Within hybrid DFT (HSE06), InGaPAs [R3m] ((0001) in-plane biaxial strain of -4.5%) is found to have a cell volume per atom of 23 Å³/atom.
Within DFT (PBEsol), Ga2Y2BN5 [Imm2] (remark: without LO-TO splitting) is found to have a highest phonon wavenumber at q = 0 (without LO–TO splitting) of 798 cm^-1.
Within DFT (r2SCAN), MgCd3SeTe3 [Pmm2] (under uniaxial strain of -2% in the [010] direction) is found to have a calculated band-gap energy of 1.3 eV.
Within DFT (PBEsol), Sr2CuInO3S [P4/nmm] ((001) in-plane biaxial strain of +0.8%) is found to have a cell volume per atom of 16 Å³/atom.